Calculated properties

CuScAl4O8 (R3m) / r2SCAN / theoretical smallest direct gap 1.683 eV
Sr4Br7Cl (Pm) / LDA / hole mass (harmonic mean over directions) 1.129 m_e / energy of mixing from SrBr2 and SrCl2 in the Pnma structure 5.076 meV/atom